compound & symmetry & system & method & N(E) within ~0.2 eV of E$_{F}$ [states/eV per atom] \\
\hline
Pd4BiAs3 & Imm2 & (010) surface, 6.0 Å film & DFT (r2SCAN) & 0.613 \\